First-principles data

PbPt₅Ge (P4/mmm); HISS; second-order elastic constant C33 294.5 GPa; second-order elastic constant C44 70.69 GPa; isotropic Poisson ratio (VRH) 0.343; longitudinal wave velocity of the polycrystalline aggregate 4.124 km s⁻¹; transverse wave speed c_T in a polycrystalline solid 2.014 km s⁻¹; elastic-constant Debye temperature T_D 264.4 K
Al₂Cr₅CN₂ (R-3m), alternating spin-up and spin-down (11-20) planes; HSE (remark: doubtful: it includes the strain energy of another functional's geometry); ΔE vs. ferromagnetic start -181.1 meV per Cr atom
C15 Ni₂Hf (Fd-3m); WC; electronic density of states near the Fermi level (within about 0.2 eV) 0.650 states/eV per atom
PtHfCa₄O₈ (P2/m), (010) in-plane biaxial strain of -1.5%; r²SCAN; unit cell dimension a 5.642 Å; unit cell dimension b 3.272 Å; lattice parameter c 9.547 Å; density ρ 6.235 g/cm3; nearest-neighbor distance averaged over all atoms 2.133 Å; smallest first-neighbour distance of hafnium 2.039 Å
ZrFeNi6 (P4/mmm); GGA-PBEsol (remark: without LO-TO splitting); highest-frequency Γ mode without LO–TO splitting 274 cm^-1
Ga₂PtMn (P4/mmm); GGA-PBEsol (remark: not the ground state); magnetization M 0.55 μB/atom
Ru₃Cr₅ (Cmmm), lattice fixed to that of Cr₅Fe₃; r²SCAN; electronic density of states near the Fermi level (within about 0.2 eV) 1.081 states/eV per atom; VRH shear modulus G 101.1 GPa; isotropic Young's modulus in the Voigt–Reuss–Hill (VRH) scheme 272.5 GPa; isotropic Poisson ratio (VRH) 0.347; longitudinal wave velocity of the polycrystalline aggregate 6.744 km s⁻¹; transverse wave speed c_T in a polycrystalline solid 3.263 km s⁻¹
chalcopyrite magnesium germanium phosphide; GGA-PBEsol; cell volume per atom 21.9 Å³/atom
titanium monosilicide (TiSi) (Cmmm), +0.5% uniaxial deformation along [001]; HSE; calculated energy band gap 0.00 eV; vs experiment: unstrained TiSi (Pnma): band gap 0 eV (metallic, no gap)
In2Ga2S3Se (R3m); r2SCAN+D3(BJ); average electron effective mass 0.18 m_0
Ni₆FeW (P4/mmm), at p = 7.5 GPa; GGA-PBEsol; unit cell dimension a 3.517 Å; lattice parameter c 6.982 Å; density ρ 11.38 g/cm3; nearest-neighbor distance averaged over all atoms 2.465 Å; smallest first-neighbour distance of nickel 2.458 Å; maximum distance from Ni to its first-shell neighbors 2.498 Å
AuPt₂ (Fd-3m), lattice fixed to that of Pt₂Cu; LDA; electronic density of states near the Fermi level (within about 0.2 eV) 0.502 states/eV per atom
Zn₄SnSe₅ (I4/mmm); GGA-PBEsol; cell volume per atom 20.0 Å³/atom
CrV3C2N2 (P-6m2); r²SCAN; formation energy -0.58 eV/atom
Nb₂PtTe₆ (C2/m); rev-vdW-DF2; cell volume per atom 26.3 Å³/atom
Al₁₂W₂NbTi (Pmmm); PET-OMAD-S (machine-learned potential); cell volume per atom 15.2 Å³/atom